DFT results

formula  space group  case  method  remark  result
orthorhombic MnFeP2  Pmn21  shear strain of +4.5% between the [001] and [100] directions  PET-OMat-S (machine-learned potential)  -  total energy per atom referenced to zero strain 9.851 meV/atom; shear stress component 6.243 GPa
trigonal ordered Sn0.25Si0.25Ge0.5  P3m1  -0.8% isotropic strain within the (0001) plane  DFT-PBE  -  total energy per atom referenced to zero strain 1.460 meV/atom; mean in-plane stress σ_∥ (positive = tensile) -1.087 GPa
monoclinic ordered Mg0.2Cd0.8O  Cm  under uniaxial strain of -1% in the [010] direction  DFT-PBEsol  -  total energy per atom referenced to zero strain 0.279 meV/atom; stress along the uniaxial loading direction (positive for tension) -0.591 GPa
cubic Rb4Ca3CdCl12  Im-3m  under uniaxial strain of +1.5% in the [001] direction  PET-MAD-S 1.6 (machine-learned potential)  -  total energy per atom referenced to zero strain 1.138 meV/atom; stress along the uniaxial loading direction (positive for tension) 0.769 GPa
tetragonal TiSnS4  I-4  under uniaxial strain of +3% in the [001] direction, other dimensions fixed  DFT-PBEsol  -  total energy per atom referenced to zero strain 2.890 meV/atom; stress along the uniaxial loading direction (positive for tension) 1.209 GPa
orthorhombic TiVO4  Pmn21  +0.5% isotropic strain within the (001) plane  MACE-MPA-0 (machine-learned potential)  -  total energy per atom referenced to zero strain 0.414 meV/atom; mean in-plane stress σ_∥ (positive = tensile) 1.318 GPa
orthorhombic Hf3SiO8  Immm  under uniaxial strain of +0.8% in the [010] direction  SevenNet-0 (machine-learned potential)  -  total energy per atom referenced to zero strain 0.868 meV/atom; stress along the uniaxial loading direction (positive for tension) 3.001 GPa
tetragonal NaCuSe  P4/nmm  under uniaxial strain of -1% in the [110] direction  DFT-PBEsol  -  total energy per atom referenced to zero strain 0.288 meV/atom; stress along the uniaxial loading direction (positive for tension) -0.448 GPa
rhombohedral TiVC2  R-3m  shear strain of +2.25% between the [1-100] and [0001] directions  PET-OMAD-S (machine-learned potential)  -  total energy per atom referenced to zero strain 2.856 meV/atom; shear stress component 4.468 GPa
rhombohedral Li2TaNbO6  R3  under uniaxial strain of -1.5% in the [11-20] direction  MACE-MPA-0 (machine-learned potential)  -  total energy per atom referenced to zero strain 1.347 meV/atom; stress along the uniaxial loading direction (positive for tension) -2.637 GPa
orthorhombic HfTi2V2N5  Immm  shear strain of +4.5% between the [100] and [001] directions  SevenNet-l3i5 (machine-learned potential)  -  total energy per atom referenced to zero strain 8.534 meV/atom; shear stress component 6.334 GPa
B-Ta2O5  C2/c  +2.25% isotropic strain within the (010) plane  DFT-r2SCAN  doubtful  total energy per atom referenced to zero strain 10.10 meV/atom